Computed values

LiScU2O4Cl8 in P-1, triclinic
functional: HSE06
calculated Eg: 3.24 eV

Ca3Ge2S2 in R-3m, rhombohedral
functional: r2SCAN
mean atomic volume: 23.0 Å3/atom

Ca3Sn2Se5(001) surface in I4/mmm, tetragonal
functional: r2SCAN+rVV10
specific surface energy: 0.45 J/m²

Co7Ge(11-1) surface in C2/m, monoclinic
functional: r2SCAN
work function: 4.78 eV

Cs2Hf2O5 in C2/m, monoclinic
functional: r2SCAN
mean atomic volume: 20.3 Å3/atom

Ti3Re2AgCd(010) surface in Cmmm, orthorhombic
functional: r2SCAN
work function: 4.12 eV

Al3AsP2 in Cmc21
functional: an optimally tuned hybrid with spin-orbit coupling
calculated Eg: 2.81 eV

orthorhombic CaGe2O5, gap: HSE06, wavelength: 589, thickness: 500
functional: an independent-particle absorption spectrum (r2SCAN, shifted to HSE06's gap)
calculated absorption onset offset E_onset − Eg: 0.19 eV
index of refraction n for 589 nm light: 1.88
optical anisotropy Δn (589 nm): 0.073

Hf5Pt2Cu3In3Sn2 in R3m, rhombohedral
functional: r2SCAN+rVV10
E_f: -0.56 eV/atom

ZrCu4Zn in F-43m, cubic
functional: r2SCAN
magnetic moment: 0.00 μB per atom

HfZrO4 in P21, monoclinic
functional: r2SCAN
mean atomic volume: 11.7 Å3/atom

YSe2 in P4/nmm
functional: r2SCAN
shear modulus G: 38 GPa
Young's modulus: 100 GPa

ZnAl2GeSb4(001) surface in P-42m, tetragonal
functional: r2SCAN+rVV10
specific surface energy: 0.77 J/m²

BaNi3Co2O10 in C2/m, monoclinic
functional: r2SCAN+U+rVV10
bulk modulus: 92 GPa

Ca2Mo3O8 in P63mc, hexagonal
functional: HSE06
E_f: -2.33 eV/atom

Ti3Cu2CdGa6 in P4/mmm, tetragonal
functional: vdW-DF-cx
mean atomic volume: 14.9 Å3/atom

L10 FePd in P4/mmm, double counting: fixed, kelvin: 600
functional: r2SCAN+DMFT at 600 K with a fixed double counting, paramagnetic
energy gap from paramagnetic DMFT: 0.0 eV
largest long-lived local moment along one axis in paramagnetic DMFT: 2.71 μB
largest equal-time local moment along one axis in DMFT: 2.88 μB

WCoSi in Pnma, orthorhombic
functional: r2SCAN
remark: the magnetic order is undecided
largest atom-resolved magnetic moment: 0.37 μB
magnetisation μ0M: 0.00 T
magnitude of the spin polarisation of the Fermi-level density of states: 0.00 %
energetic preference for ferromagnetism over the lowest-lying alternative ordering: -2 meV per magnetic atom

CoNi2GeAs in Pnma, orthorhombic
functional: r2SCAN
shear modulus G: 57 GPa
Young's modulus: 154 GPa

BaCdThTe4 in Ama2, orthorhombic
functional: r2SCAN+rVV10
mean atomic volume: 37.5 Å3/atom

In2Se2S in R3m, rhombohedral
functional: r2SCAN+rVV10
shear modulus G: 16 GPa
Young's modulus: 42 GPa

Zr4Pb2C3 in R-3m, rhombohedral
functional: r2SCAN
E_f: -0.77 eV/atom

Gd3Ni2B2N3 in I4/mmm
functional: r2SCAN
remark: the magnetic order is undecided
largest atom-resolved magnetic moment: 6.93 μB
magnetisation μ0M: 0.66 T
magnitude of the spin polarisation of the Fermi-level density of states: 5 %
energetic preference for ferromagnetism over the lowest-lying alternative ordering: -3 meV per magnetic atom

21R-SiC
functional: HSE06
calculated Eg: 2.73 eV
measured: band gap 2.86 eV (21R, exciton energy gap, at 4.2 or 6 K)

Ir6ZnAl5 in Cmmm
functional: r2SCAN
shear modulus G: 138 GPa
Young's modulus: 350 GPa

NbGe in P213, cubic, O_i center
functional: r2SCAN
binding energy of an extra oxygen atom to the host lattice: 1.99 eV
V(host + one O atom) − V(host): 9.0 Å³
total magnetic moment of the cell with one extra O atom relative to the pristine cell: 0.00 μB

Sc2HfTe2 in I4/mmm, tetragonal
functional: r2SCAN+rVV10
magnetic moment: 0.00 μB per atom

Ca4SnSe4S in C2/m, monoclinic
functional: r2SCAN
calculated direct band gap: 2.33 eV

Ti6Mo2N9 in Imm2
functional: r2SCAN
E_f: -1.51 eV/atom

orthorhombic LaTaO4, V_O center
functional: r2SCAN, against HSE06's band edges
oxygen vacancy donor level below the conduction band minimum: 0.74 eV
deepest defect level measured from the nearest band edge: 0.91 eV

CsInO2(101) surface in I-42d, tetragonal
functional: r2SCAN
ionization potential: 3.49 eV

TiSbTe(201) surface in P4/nmm, tetragonal
functional: r2SCAN
work function: 4.76 eV